Computed values

r2SCAN run on Ba2PtSi (space group P21/m) (remark: elastically unstable) finished: elastic modulus c44 = -0.2 GPa, elastic modulus c55 = 14.9 GPa, elastic modulus c66 = -1.0 GPa, elastic modulus c15 = 0.0 GPa, elastic modulus c25 = -2.9 GPa, elastic modulus c35 = -1.1 GPa